Calculated properties

Formula & Space group & Method & Formation enthalpy [eV per atom] \\
\hline
RbPbSb & Imm2 & HSEsol & -0.3 \\
NS2O2 & Cm & r2SCAN+D4 & -0.3 \\
Ni$_{2}$IrSi & Imma & r2SCAN meta-GGA & -0.4 \\
CsSrCl3 & Pnma & r2SCAN+rVV10 & -2.7 \\
Hg$_{2}$OBr & C2/c & r2SCAN+D4 & -0.4 \\
PbSnF6 & R-3 & r2SCAN meta-GGA & -2.7 \\
KSnP & P$\bar{3}$m1 & r2SCAN+rVV10 & -0.4 \\
LiCaC2N & C2/m & r2SCAN meta-GGA & -0.5 \\